With SevenNet-0+D3(BJ) (machine-learned potential), we obtain for ordered MgHf0.5Ti0.5O3 in R3, No. 146 a Hill shear modulus of 76.64 GPa, a VRH-averaged elastic modulus E of 199.6 GPa, a C11 of 283.9 GPa, a C12 of 129.3 GPa, a C13 of 108.3 GPa and a C33 of 258.4 GPa. Calculations on a Bi atom occupying a Te lattice site (BiTe) (site 3 of 3) in Ga2In4Te3Se3 in P3m1, No. 156 (substitution level 1/9) with SOGGA (remark: doubtful: it includes the strain energy of another functional's geometry) yield a substitution energy of 1.20 eV.